First-principles data

two-atom system of uncharged Br and Zr in free space, lowest electronic state found, relative to the separate atoms by scalar-relativistic r2SCAN (remark: not checked against measurements) -> interaction energy (0.7 Å apart) 677.0 eV, interaction energy (0.8 Å apart) 421.0 eV, interaction energy (0.9 Å apart) 273.3 eV
two-atom system of uncharged La and Bi in free space, lowest electronic state found, relative to the separate atoms by scalar-relativistic LDA (remark: not checked against measurements) -> interaction energy (0.9 Å apart) 605.8 eV, interaction energy (1 Å apart) 387.7 eV, interaction energy (1.1 Å apart) 253.9 eV
two-atom system of uncharged Br and Sb in free space, lowest electronic state found, relative to the separate atoms by scalar-relativistic LDA (remark: not checked against measurements) -> interaction energy (2.2 Å apart) -2.989 eV, interaction energy (2.4 Å apart) -3.603 eV
two-atom system of uncharged Xe and Os in free space, lowest electronic state found, relative to the separate atoms by scalar-relativistic MP2 (remark: not checked against measurements; lacks spin-orbit coupling, which matters here) -> interaction energy (2 Å apart) 4.877 eV, interaction energy (2.4 Å apart) 1.194 eV, interaction energy (2.6 Å apart) 0.600 eV, interaction energy (2.8 Å apart) 0.363 eV, interaction energy (3 Å apart) 0.230 eV, interaction energy (3.25 Å apart) 0.105 eV
an isolated pair of neutral O and Si atoms, lowest electronic state found, relative to the separate atoms by scalar-relativistic CCSD(T) (remark: not checked against measurements) -> interaction energy (0.35 Å apart) 787.4 eV, interaction energy (0.4 Å apart) 554.4 eV, interaction energy (0.45 Å apart) 401.3 eV, interaction energy (0.5 Å apart) 298.4 eV, interaction energy (0.6 Å apart) 177.9 eV, interaction energy (0.7 Å apart) 114.3 eV
an isolated pair of neutral Ag and Te atoms, lowest electronic state found, relative to the separate atoms by scalar-relativistic Hartree-Fock (remark: not checked against measurements) -> interaction energy (1.4 Å apart) 49.18 eV, interaction energy (1.5 Å apart) 32.04 eV, interaction energy (1.6 Å apart) 20.85 eV, interaction energy (1.8 Å apart) 8.536 eV, interaction energy (2 Å apart) 2.983 eV, interaction energy (2.2 Å apart) 0.467 eV
two-atom system of uncharged H and Pd in free space, lowest electronic state found, relative to the separate atoms by scalar-relativistic MP2 (remark: not checked against measurements) -> interaction energy (0.25 Å apart) 603.0 eV, interaction energy (0.3 Å apart) 413.0 eV, interaction energy (0.35 Å apart) 289.2 eV, interaction energy (0.4 Å apart) 204.7 eV, interaction energy (0.45 Å apart) 146.1 eV, interaction energy (0.5 Å apart) 105.2 eV
two-atom system of uncharged Ne and Nb in free space, lowest electronic state found, relative to the separate atoms by scalar-relativistic LDA (remark: not checked against measurements) -> interaction energy (1.8 Å apart) 1.502 eV, interaction energy (2 Å apart) 0.398 eV, interaction energy (2.2 Å apart) 0.050 eV, interaction energy (2.4 Å apart) -0.037 eV, interaction energy (2.6 Å apart) -0.050 eV
an isolated pair of neutral Be and Rb atoms, lowest electronic state found, relative to the separate atoms by scalar-relativistic PBE0 (remark: not checked against measurements) -> interaction energy (2.4 Å apart) 0.864 eV, interaction energy (2.6 Å apart) 0.486 eV, interaction energy (2.8 Å apart) 0.120 eV, interaction energy (3 Å apart) -0.109 eV
two-atom system of uncharged K and Zn in free space, lowest electronic state found, relative to the separate atoms by scalar-relativistic ωB97M-V (remark: not checked against measurements) -> interaction energy (0.5 Å apart) 1089.7 eV, interaction energy (0.6 Å apart) 579.7 eV, interaction energy (0.7 Å apart) 328.5 eV, interaction energy (0.8 Å apart) 200.6 eV, interaction energy (0.9 Å apart) 129.6 eV, interaction energy (1 Å apart) 86.23 eV
an isolated pair of neutral Cl and La atoms, lowest electronic state found, relative to the separate atoms by scalar-relativistic LDA (remark: not checked against measurements) -> interaction energy (0.25 Å apart) 9821.9 eV, interaction energy (0.3 Å apart) 6423.0 eV, interaction energy (0.35 Å apart) 4316.6 eV, interaction energy (0.4 Å apart) 3024.0 eV, interaction energy (0.45 Å apart) 2194.4 eV, interaction energy (0.5 Å apart) 1635.8 eV
two-atom system of uncharged Cr and Xe in free space, lowest electronic state found, relative to the separate atoms by scalar-relativistic r2SCAN (remark: not checked against measurements) -> interaction energy (0.7 Å apart) 652.8 eV, interaction energy (0.8 Å apart) 410.7 eV, interaction energy (0.9 Å apart) 269.0 eV, interaction energy (1 Å apart) 177.8 eV, interaction energy (1.1 Å apart) 117.2 eV, interaction energy (1.2 Å apart) 79.26 eV
two-atom system of uncharged Al and Kr in free space, lowest electronic state found, relative to the separate atoms by scalar-relativistic ωB97M-V (remark: not checked against measurements) -> interaction energy (1.8 Å apart) 5.762 eV, interaction energy (2 Å apart) 2.997 eV, interaction energy (2.2 Å apart) 1.601 eV, interaction energy (2.4 Å apart) 0.857 eV, interaction energy (2.6 Å apart) 0.446 eV, interaction energy (2.8 Å apart) 0.215 eV
an isolated pair of neutral Zr and Sb atoms, lowest electronic state found, relative to the separate atoms by scalar-relativistic ωB97M-V (remark: not checked against measurements) -> interaction energy (0.8 Å apart) 601.7 eV, interaction energy (0.9 Å apart) 374.8 eV, interaction energy (1 Å apart) 243.9 eV, interaction energy (1.1 Å apart) 163.4 eV, interaction energy (1.2 Å apart) 110.9 eV, interaction energy (1.3 Å apart) 75.30 eV
an isolated pair of neutral Rb and Re atoms, lowest electronic state found, relative to the separate atoms by scalar-relativistic PBE0 (remark: not checked against measurements) -> interaction energy (0.8 Å apart) 583.4 eV, interaction energy (0.9 Å apart) 362.4 eV, interaction energy (1 Å apart) 228.9 eV
two-atom system of uncharged Tl and Bi in free space, lowest electronic state found, relative to the separate atoms by scalar-relativistic ωB97M-V (remark: not checked against measurements) -> interaction energy (0.45 Å apart) 8601.0 eV, interaction energy (0.5 Å apart) 6042.5 eV, interaction energy (0.6 Å apart) 3250.3 eV, interaction energy (0.7 Å apart) 1878.6 eV, interaction energy (0.8 Å apart) 1127.5 eV, interaction energy (0.9 Å apart) 699.5 eV
two-atom system of uncharged K and Re in free space, lowest electronic state found, relative to the separate atoms by scalar-relativistic CCSD(T) (remark: not checked against measurements; lacks spin-orbit coupling, which matters here) -> interaction energy (1 Å apart) 143.8 eV, interaction energy (1.1 Å apart) 92.60 eV, interaction energy (1.2 Å apart) 61.14 eV, interaction energy (1.3 Å apart) 41.09 eV, interaction energy (1.4 Å apart) 27.78 eV, interaction energy (1.5 Å apart) 18.72 eV
two-atom system of uncharged O and Na in free space, lowest electronic state found, relative to the separate atoms by scalar-relativistic r2SCAN (remark: not checked against measurements) -> interaction energy (0.7 Å apart) 76.08 eV, interaction energy (0.8 Å apart) 46.97 eV, interaction energy (0.9 Å apart) 30.78 eV, interaction energy (1 Å apart) 21.06 eV, interaction energy (1.1 Å apart) 14.11 eV, interaction energy (1.2 Å apart) 8.305 eV
two-atom system of uncharged Ni and Zn in free space, lowest electronic state found, relative to the separate atoms by scalar-relativistic PBE0 (remark: not checked against measurements) -> interaction energy (0.6 Å apart) 691.1 eV, interaction energy (0.7 Å apart) 410.6 eV, interaction energy (0.8 Å apart) 247.6 eV, interaction energy (0.9 Å apart) 148.9 eV, interaction energy (1 Å apart) 91.21 eV, interaction energy (1.1 Å apart) 56.54 eV
two-atom system of uncharged Ne and Zr in free space, lowest electronic state found, relative to the separate atoms by scalar-relativistic ωB97M-V (remark: not checked against measurements) -> interaction energy (1.8 Å apart) 2.473 eV, interaction energy (2 Å apart) 1.139 eV, interaction energy (2.2 Å apart) 0.609 eV, interaction energy (2.4 Å apart) 0.362 eV, interaction energy (2.6 Å apart) 0.244 eV, interaction energy (2.8 Å apart) 0.174 eV
two-atom system of uncharged N and La in free space, lowest electronic state found, relative to the separate atoms by scalar-relativistic ωB97M-V (remark: not checked against measurements) -> interaction energy (1.1 Å apart) 30.90 eV, interaction energy (1.2 Å apart) 14.52 eV, interaction energy (1.3 Å apart) 4.817 eV, interaction energy (1.4 Å apart) -0.788 eV, interaction energy (1.5 Å apart) -3.898 eV
two-atom system of uncharged Li and F in free space, lowest electronic state found, relative to the separate atoms by scalar-relativistic PBE0 (remark: not checked against measurements) -> interaction energy (1.2 Å apart) -3.648 eV
two-atom system of uncharged Cl and Re in free space, lowest electronic state found, relative to the separate atoms by scalar-relativistic LDA (remark: not checked against measurements; lacks spin-orbit coupling, which matters here) -> interaction energy (1 Å apart) 127.9 eV, interaction energy (1.1 Å apart) 79.48 eV, interaction energy (1.2 Å apart) 48.90 eV, interaction energy (1.3 Å apart) 29.65 eV, interaction energy (1.4 Å apart) 17.35 eV, interaction energy (1.5 Å apart) 9.313 eV
an isolated pair of neutral N and Ni atoms, lowest electronic state found, relative to the separate atoms by scalar-relativistic CCSD(T) (remark: not checked against measurements) -> interaction energy (0.9 Å apart) 33.57 eV, interaction energy (1 Å apart) 18.49 eV, interaction energy (1.1 Å apart) 9.298 eV, interaction energy (1.2 Å apart) 3.781 eV, interaction energy (1.3 Å apart) 0.653 eV, interaction energy (1.4 Å apart) -1.131 eV
two-atom system of uncharged Zn and Tl in free space, lowest electronic state found, relative to the separate atoms by scalar-relativistic CCSD(T) (remark: not checked against measurements; lacks spin-orbit coupling, which matters here) -> interaction energy (1.8 Å apart) 6.353 eV, interaction energy (2 Å apart) 2.627 eV, interaction energy (2.2 Å apart) 0.967 eV, interaction energy (2.4 Å apart) 0.233 eV, interaction energy (2.6 Å apart) -0.072 eV
two-atom system of uncharged Na and Te in free space, lowest electronic state found, relative to the separate atoms by scalar-relativistic PBE0 (remark: not checked against measurements; the basis may hold a barely bound electron too tightly) -> interaction energy (0.2 Å apart) 10202.2 eV, interaction energy (0.4 Å apart) 2072.6 eV
two-atom system of uncharged K and Br in free space, lowest electronic state found, relative to the separate atoms by scalar-relativistic Hartree-Fock (remark: not checked against measurements) -> interaction energy (1.8 Å apart) 7.711 eV, interaction energy (2 Å apart) 2.359 eV, interaction energy (2.2 Å apart) -0.554 eV, interaction energy (2.4 Å apart) -2.040 eV
two-atom system of uncharged K and Se in free space, lowest electronic state found, relative to the separate atoms by scalar-relativistic CCSD(T) (remark: not checked against measurements) -> interaction energy (1.5 Å apart) 16.71 eV, interaction energy (1.6 Å apart) 11.70 eV, interaction energy (1.8 Å apart) 5.066 eV, interaction energy (2 Å apart) 1.401 eV, interaction energy (2.2 Å apart) -0.565 eV, interaction energy (2.4 Å apart) -1.548 eV
two-atom system of uncharged Na and Ir in free space, lowest electronic state found, relative to the separate atoms by scalar-relativistic ωB97M-V (remark: not checked against measurements) -> interaction energy (0.6 Å apart) 682.7 eV, interaction energy (0.7 Å apart) 398.6 eV, interaction energy (0.8 Å apart) 244.5 eV
two-atom system of uncharged Co and Ni in free space, lowest electronic state found, relative to the separate atoms by scalar-relativistic Hartree-Fock (remark: not checked against measurements) -> interaction energy (0.6 Å apart) 605.8 eV, interaction energy (0.7 Å apart) 338.7 eV, interaction energy (0.8 Å apart) 201.7 eV, interaction energy (0.9 Å apart) 125.5 eV, interaction energy (1 Å apart) 78.73 eV, interaction energy (1.1 Å apart) 49.99 eV
two-atom system of uncharged K and La in free space, lowest electronic state found, relative to the separate atoms by scalar-relativistic ωB97M-V (remark: not checked against measurements) -> interaction energy (2 Å apart) 6.001 eV, interaction energy (2.2 Å apart) 2.876 eV, interaction energy (2.4 Å apart) 1.299 eV, interaction energy (2.6 Å apart) 0.505 eV, interaction energy (2.8 Å apart) 0.076 eV, interaction energy (3 Å apart) -0.180 eV
an isolated pair of neutral Ca and Cr atoms, lowest electronic state found, relative to the separate atoms by scalar-relativistic Hartree-Fock (remark: not checked against measurements) -> interaction energy (1.1 Å apart) 53.92 eV, interaction energy (1.2 Å apart) 37.66 eV, interaction energy (1.3 Å apart) 26.67 eV, interaction energy (1.4 Å apart) 19.32 eV, interaction energy (1.5 Å apart) 14.26 eV, interaction energy (1.6 Å apart) 10.59 eV